Computed values

Calculations on a (100) film of BaMgAu2Zn (about 9 Å thick, with Ag for the outermost Au) with WC yield a DOS near E_F (about ±0.2 eV) of 0.524 states/eV per atom. Calculations on the (110) surface of Y3ScAl4 (P4/mmm) (12.4 Å film) with r2SCAN+D3(BJ)-ATM yield a DOS near E_F (about ±0.2 eV) of 0.492 states/eV per atom.